Crystal  Symmetry  Method  K0 [GPa]  expt.
Li16O7  Fm-3m  r2SCAN  72  -
Rb9In4As7  P-1  r2SCAN  18  -
Pt2Ag  P6_3/mmc  r2SCAN  207  -
CaGa2Ge2As2  R-3m  r2SCAN+rVV10  67  -
SiAs  R3m  r2SCAN+rVV10  38  -
Be2TeS  I-42d  r2SCAN  75  -
scheelite-type AgReO4  -  r2SCAN+rVV10  57  bulk modulus 31 GPa
NbVO5  Cc  r2SCAN+U  43  -
TiTaCN  P4/mmm  r2SCAN  317  -
Ta3WSe2  P4mm  r2SCAN  67  -
Bi2OF4  R-3m  r2SCAN+rVV10  84  -
NaLiBe2As2  P4/nmm  r2SCAN  52  -
NaLiMgTe2  P3m1  r2SCAN+rVV10  27  -
HgZn2Te2I2  P-4m2  r2SCAN+rVV10  23  -
K2NiO2  I4/mmm  r2SCAN+U  34  -
Pd4CuH2  I4/m  r2SCAN  162  -